Calculated properties

Within binary-encounter-Bethe (BEB) theory on G0W0 levels//ωB97X-D3(BJ), gaseous Re(O)H (name: hydridooxorhenium) (remark: not checked against measurements; a ground state's spin is unsure) is found to have a total electron ionization (EI) cross-section maximum of 8.06 Å² and a peak position of the electron-impact ionization cross section of 72 eV. Within binary-encounter-Bethe (BEB) theory on G0W0 levels//ωB97X-D3(BJ), gaseous PMe2(NEtMe) (name: (ethylmethylamino)dimethylphosphine) (remark: this method missed its lab check) is found to have a total electron ionization (EI) cross-section maximum of 21.9 Å². gaseous ZnH(NHtBu) (name: (tert-butylamido)hydridozinc) was studied in binary-encounter-Bethe (BEB) theory on Hartree-Fock orbitals with an ωB97M-V threshold (remark: this method missed its lab check), where its total electron ionization (EI) cross-section maximum equals 16.1 Å². Within binary-encounter-Bethe (BEB) theory on G0W0 levels//ωB97X-D3(BJ), gaseous CHFBr2 (name: dibromofluoromethane) (remark: this method missed its lab check) is found to have a total electron ionization (EI) cross-section maximum of 11.2 Å². Within binary-encounter-Bethe (BEB) theory on Hartree-Fock orbitals with an ωB97M-V threshold, gaseous TeCl(NiPr2) (name: chloro(diisopropylamido)tellurium) (remark: this method missed its lab check) is found to have a total electron ionization (EI) cross-section maximum of 25.5 Å². Within binary-encounter-Bethe (BEB) theory on Hartree-Fock orbitals with an ωB97M-V threshold, gaseous TeMe(SiH3) (name: methyl(silyl)tellurium) (remark: this method missed its lab check) is found to have a total electron ionization (EI) cross-section maximum of 12.8 Å². Within binary-encounter-Bethe (BEB) theory on G0W0 levels//ωB97X-D3(BJ), gaseous CCl3Br (name: bromotrichloromethane) (remark: this method missed its lab check) is found to have a total electron ionization (EI) cross-section maximum of 15.9 Å². gaseous AlMe(tBu) (name: (tert-butyl)(methyl)aluminium) was studied in binary-encounter-Bethe (BEB) theory on Hartree-Fock orbitals with an ωB97M-V threshold (remark: this method missed its lab check), where its total electron ionization (EI) cross-section maximum equals 17.5 Å². gaseous BMeCl (name: chloro(methyl)boron) was studied in binary-encounter-Bethe (BEB) theory on G0W0 levels//ωB97X-D3(BJ) (remark: this method missed its lab check), where its total electron ionization (EI) cross-section maximum equals 8.60 Å². gaseous PtMe2(PMe3) (name: dimethyl(trimethylphosphine)platinum) was studied in binary-encounter-Bethe (BEB) theory on G0W0 levels//ωB97X-D3(BJ) (remark: not checked against measurements), where its total electron ionization (EI) cross-section maximum equals 29.6 Å² and its peak position of the electron-impact ionization cross section equals 68 eV. gaseous MnI(CO)2 (name: dicarbonyliodomanganese) was studied in binary-encounter-Bethe (BEB) theory on G0W0 levels//ωB97X-D3(BJ) (remark: not checked against measurements), where its total electron ionization (EI) cross-section maximum equals 15.3 Å² and its peak position of the electron-impact ionization cross section equals 75 eV. gaseous SeMe(NCO) (name: (isocyanato)(methyl)selenium) was studied in binary-encounter-Bethe (BEB) theory on G0W0 levels//ωB97X-D3(BJ) (remark: this method missed its lab check), where its total electron ionization (EI) cross-section maximum equals 11.9 Å². gaseous AsH2Br (name: bromoarsine) was studied in binary-encounter-Bethe (BEB) theory on G0W0 levels//ωB97X-D3(BJ) (remark: this method missed its lab check), where its total electron ionization (EI) cross-section maximum equals 9.41 Å². Within binary-encounter-Bethe (BEB) theory on Hartree-Fock orbitals with an ωB97M-V threshold, gaseous GeCl2(OtBu) (name: (tert-butoxo)dichlorogermanium) (remark: this method missed its lab check) is found to have a total electron ionization (EI) cross-section maximum of 20.2 Å². Within binary-encounter-Bethe (BEB) theory on Hartree-Fock orbitals with an ωB97M-V threshold, gaseous V(NHMe)4 (name: tetrakis(methylamido)vanadium) (remark: not checked against measurements) is found to have a total electron ionization (EI) cross-section maximum of 24.4 Å² and a peak position of the electron-impact ionization cross section of 78 eV. Within binary-encounter-Bethe (BEB) theory on G0W0 levels//ωB97X-D3(BJ), gaseous GeMeI3 (name: triiodo(methyl)germane) (remark: this method missed its lab check) is found to have a total electron ionization (EI) cross-section maximum of 23.2 Å². Within binary-encounter-Bethe (BEB) theory on Hartree-Fock orbitals with an ωB97M-V threshold, gaseous AlCl2(NMe3) (name: dichloro(trimethylamine)aluminium) (remark: this method missed its lab check) is found to have a total electron ionization (EI) cross-section maximum of 19.2 Å². gaseous ZnH(OtBu) (name: (tert-butoxo)hydridozinc) was studied in binary-encounter-Bethe (BEB) theory on Hartree-Fock orbitals with an ωB97M-V threshold (remark: this method missed its lab check), where its total electron ionization (EI) cross-section maximum equals 15.1 Å². gaseous MoF(NH2) (name: amidofluoromolybdenum) was studied in binary-encounter-Bethe (BEB) theory on G0W0 levels//ωB97X-D3(BJ) (remark: not checked against measurements), where its total electron ionization (EI) cross-section maximum equals 9.97 Å² and its peak position of the electron-impact ionization cross section equals 80 eV. Within binary-encounter-Bethe (BEB) theory on G0W0 levels//ωB97X-D3(BJ), gaseous HfCl3(NMe2) (name: trichloro(dimethylamido)hafnium) (remark: not checked against measurements) is found to have a total electron ionization (EI) cross-section maximum of 22.5 Å² and a peak position of the electron-impact ionization cross section of 71 eV. gaseous AlF(NH2) (name: amidofluoroaluminium) was studied in binary-encounter-Bethe (BEB) theory on Hartree-Fock orbitals with an ωB97M-V threshold (remark: this method missed its lab check), where its total electron ionization (EI) cross-section maximum equals 6.18 Å². Within binary-encounter-Bethe (BEB) theory on G0W0 levels//ωB97X-D3(BJ), gaseous Co(CO)(NO)(thf) (name: carbonyl(nitrosyl)(tetrahydrofuran)cobalt) (remark: not checked against measurements; spin-contaminated) is found to have a total electron ionization (EI) cross-section maximum of 23.1 Å² and a peak position of the electron-impact ionization cross section of 89 eV. Within binary-encounter-Bethe (BEB) theory on Hartree-Fock orbitals with an ωB97M-V threshold, gaseous Sb(OMe) (name: methoxoantimony) (remark: this method missed its lab check) is found to have a total electron ionization (EI) cross-section maximum of 8.84 Å². Within binary-encounter-Bethe (BEB) theory on G0W0 levels//ωB97X-D3(BJ), gaseous Sn(OMe)4 (name: tetramethoxotin) (remark: this method missed its lab check) is found to have a total electron ionization (EI) cross-section maximum of 22.6 Å². Within binary-encounter-Bethe (BEB) theory on Hartree-Fock orbitals with an ωB97M-V threshold, gaseous V(SiMe3)Cl3 (name: trichloro(trimethylsilyl)vanadium) (remark: not checked against measurements) is found to have a total electron ionization (EI) cross-section maximum of 23.2 Å² and a peak position of the electron-impact ionization cross section of 74 eV. Within binary-encounter-Bethe (BEB) theory on G0W0 levels//ωB97X-D3(BJ), gaseous InMe2(OiPr) (name: isopropoxodimethylindium) (remark: this method missed its lab check) is found to have a total electron ionization (EI) cross-section maximum of 22.0 Å². Within binary-encounter-Bethe (BEB) theory on G0W0 levels//ωB97X-D3(BJ), gaseous Co(CO)2(NO)(py) (name: dicarbonyl(nitrosyl)(pyridine)cobalt) (remark: not checked against measurements; spin-contaminated) is found to have a total electron ionization (EI) cross-section maximum of 26.6 Å² and a peak position of the electron-impact ionization cross section of 88 eV. Within binary-encounter-Bethe (BEB) theory on G0W0 levels//ωB97X-D3(BJ), gaseous TaCl4(OiPr) (name: tetrachloro(isopropoxo)tantalum) (remark: not checked against measurements) is found to have a total electron ionization (EI) cross-section maximum of 28.0 Å² and a peak position of the electron-impact ionization cross section of 72 eV. Within binary-encounter-Bethe (BEB) theory on G0W0 levels//ωB97X-D3(BJ), gaseous PtMe3 (name: trimethylplatinum) (remark: not checked against measurements) is found to have a total electron ionization (EI) cross-section maximum of 18.0 Å² and a peak position of the electron-impact ionization cross section of 70 eV. gaseous Hf(NMe2)3(OSiH3) (name: tris(dimethylamido)(siloxo)hafnium) was studied in binary-encounter-Bethe (BEB) theory on G0W0 levels//ωB97X-D3(BJ) (remark: not checked against measurements), where its total electron ionization (EI) cross-section maximum equals 36.9 Å² and its peak position of the electron-impact ionization cross section equals 73 eV. Within binary-encounter-Bethe (BEB) theory on Hartree-Fock orbitals with an ωB97M-V threshold, gaseous GeCl2(OH) (name: dichloro(hydroxo)germanium) (remark: this method missed its lab check) is found to have a total electron ionization (EI) cross-section maximum of 10.5 Å². gaseous Rh(C4H6) (name: (butadiene)rhodium) was studied in binary-encounter-Bethe (BEB) theory on G0W0 levels//ωB97X-D3(BJ) (remark: not checked against measurements), where its total electron ionization (EI) cross-section maximum equals 19.7 Å² and its peak position of the electron-impact ionization cross section equals 69 eV.